Formula & Space group & Method & Result & experimental value \\
\hline
Si2ClF5 & I4mm & GGA-PBEsol & mean electronic relative permittivity 2.128; long-wavelength refractive index (mean over directions) 1.459; birefringence (extraordinary less ordinary index) -0.021 & - \\
zirconium trisulfide & P2$_1$/m & LDA (VWN) & calculated smallest direct gap 1.038 eV & smallest direct gap = 2.57 eV (ZrSe3 type, single crystal, E perpendicular to b, optical absorption) \\